{"compound": "HgMn4S4Te", "space_group": "Cm, #8", "method": "MACE-MPA-0 (machine-learned potential)", "cell volume per atom [A^3/atom]": 25.0}